Calculations on gaseous Zn(triaz)2 (triaz: 1,3-diisopropyltriazenido) with PBE0-D3(BJ) yield a coordination bond length Zn-N, central atom to ligand of 2.030 angstrom, an IAO net atomic charge on the central zinc atom of 1.30 e and a Bader partial charge on the Zn centre of 1.19 e.

Calculations on an intermediate of the gas-phase ligand exchange Cu(Me-amd) + Zn(C2H5)2 → Cu(C2H5) + Zn(Me-amd)(C2H5) (singlet, with both the old and the new bonds; Me-amd: N,N'-dimethylacetamidinate) with ωB97X-D3(BJ) yield a r(Zn–N) for the bond made in the reaction of 2.02 angstrom and a zinc-nitrogen bond order from Mayer analysis for the bond that the reaction forms of 0.61.

With ωB97X-D3(BJ), we obtain for the reactant complex of the gas-phase ligand exchange Si(CH3)3(N(CH3)2) + Zn(C2H5)2 → Si(CH2CH3)(CH3)3 + Zn(N(CH3)2)(C2H5) (S = 0) a r(Zn–N) for the bond made in the reaction of 2.29 angstrom and a zinc-nitrogen bond order from Mayer analysis for the bond that the reaction forms of 0.19.

With ωB97X-D3(BJ), we obtain for gaseous Zn(NEtMe)⁺ (triplet, cation of: (ethylmethylamido)zinc) (remark: the ion is at best metastable) a distance between Zn and N of 2.072 angstrom.

With ωB97X-D3(BJ), we obtain for gaseous Zn(NCO) (name: (isocyanato)zinc) a distance between Zn and N of 1.857 angstrom.

With ωB97X-D3(BJ), we obtain for gaseous Zn(NHMe) (name: (methylamido)zinc) a distance between Zn and N of 1.872 angstrom.

Calculations on gaseous Zn(NiPr2)2 with PBE0-D3(BJ) yield a coordination bond length Zn-N, central atom to ligand of 1.804 angstrom, an IAO net atomic charge on the central zinc atom of 1.33 e and a Bader partial charge on the Zn centre of 1.06 e.

Calculations on the product complex of the gas-phase ligand exchange Cu(iPr-amd) + Zn(C2H5)2 → Cu(C2H5) + Zn(iPr-amd)(C2H5) (singlet; iPr-amd: N,N'-diisopropylacetamidinate) with ωB97X-D3(BJ) yield a r(Zn–N) for the bond made in the reaction of 2.01 angstrom and a zinc-nitrogen bond order from Mayer analysis for the bond that the reaction forms of 0.60.

With ωB97X-D3(BJ), we obtain for gaseous Zn(NEtMe) (name: (ethylmethylamido)zinc) a distance between Zn and N of 1.859 angstrom.

Calculations on gaseous Zn(NH2)⁺ (singlet, cation of: amidozinc) with ωB97X-D3(BJ) yield a distance between Zn and N of 1.827 angstrom.

With ωB97X-D3(BJ), we obtain for gaseous Zn(NiPr2)⁻ (singlet, anion of: (diisopropylamido)zinc) a distance between Zn and N of 2.118 angstrom.